Calculated properties

1. RhCu₄Zn₅(110) surface [P4/mmm], 8.3-Å-thick slab: r2SCAN work function Φ 4.74 eV
2. Mg₂Cd₃S₄Te [I4̄m2], Au-for-Cd substitution (AuCd) (next to 4 S), 1 out of 15: DD-r2SCANH largest single-site spin moment (m_max) 0.141 μ_B
3. Mg₂CrMn₃S₈ [R3̄m], neutral antisite Cr on the Mg sublattice (CrMg), 28-atom simulation cell, with respect to the elemental phases: r2SCAN (remark: doubtful: it includes the strain energy of another functional's geometry) formation energy 0.78 eV
4. VMo [Pm3̄m]: vdW-DF3-opt2 V/N 14.2 Å³ per atom
5. MgSn7O8 [Amm2]: SevenNet-0+D3(BJ) (machine-learned potential) V/N 17.2 Å³ per atom
6. TaRh6Pt5 [Cmmm], (010) surface, 17.4 Å film: PBEsol surface energy σ 2.38 J/m^2
7. SrMg₆Ga₂ [P4/mmm], neutral Sr-site vacancy (VSr), 36-atom simulation cell, with respect to the elemental phases: BEEF-vdW (remark: doubtful: it includes the strain energy of another functional's geometry) formation energy 2.87 eV
8. YB₂C₂(101) surface [I4/mcm], 12.7-Å-thick slab: HSE06 work function Φ 2.99 eV
9. HfZr₂AlN [Cmcm]: PET-OMAD-S (machine-learned potential) V/N 16.9 Å³ per atom
10. Cu₂HgGeSe₂Te₂ [C2], In-for-Hg substitution (InHg), 1 out of 4: r2SCAN+SOC (remark: doubtful: it includes the strain energy of another functional's geometry) substitution energy E_sub -0.14 eV
11. Bi₂Se₃O₁₀ [C2/c]: PBEsol0 theoretical largest energy gap near the Fermi level 5.850 eV, theoretical energy gap between occupied and unoccupied states 5.850 eV
12. MgHg₅SeTe₅ [P1], Sb-for-Te substitution (SbTe) (site 2 of 5), 1 out of 15: LDA theoretical energy gap between occupied and unoccupied states 0.000 eV